Calculations on the reaction Ta(NMe2)5 → Ta(NMe2)4* + NMe2* (with one of the surface's OH pulled off it and onto the Ta, so that the unit has no bond to the surface; Ta(NMe2)5 = pentakis(dimethylamido)tantalum) on amorphous HfO₂ with 6.7×10¹⁴ OH/cm² (1.19 nm² periodic slab, gas held at 10 Pa) with transition-state theory on r2SCAN+rVV10 (remark: this method missed its lab check on sticking probabilities; a lower, reacted state exists; a product has no bond to the surface, and might desorb; crowded by its periodic images; one patch of a glass that a learned potential made; the product can fall back, so it assumes a further step that takes 1 s; with estimated vibrations) yield a log10 of the net rate per site in s⁻¹, ignoring competing reactions (150 °C) of -5.4, a log10 of the net rate per site in s⁻¹, ignoring competing reactions (250 °C) of -7.5, a log10 of the net rate per site in s⁻¹, ignoring competing reactions (350 °C) of -8.9 and a log10 of the net rate per site in s⁻¹, ignoring competing reactions (450 °C) of -9.9.
Calculations on the reaction thiophene → C4H3S* + H* (by C-H scission, on the surface's metal atoms) on clean TiN(100) surface (1.16 nm² periodic slab, gas held at 10 Pa) with transition-state theory on rev-vdW-DF2//r2SCAN+rVV10 (remark: this method missed its lab check on sticking probabilities; assumes that the H is carried off) yield a log10 of the net rate per site in s⁻¹, ignoring competing reactions (150 °C) of -7.7, a log10 of the net rate per site in s⁻¹, ignoring competing reactions (250 °C) of -6.1, a log10 of the net rate per site in s⁻¹, ignoring competing reactions (350 °C) of -5.0 and a log10 of the net rate per site in s⁻¹, ignoring competing reactions (450 °C) of -4.1.